tetragonal AlAgMg4 (No. 97) by r2SCAN → calculated band gap Eg 0.00 eV
Mg2Cd2SeS3 (Imm2) by r2SCAN → mean atomic volume 19.8 Å³ per atom
rhombohedral AlScO3 (No. 155) by optB88-vdW → me* 1.95 m_0
Au2InGaTe4 (P1) by rVV10 → mean atomic volume 31.5 Å³ per atom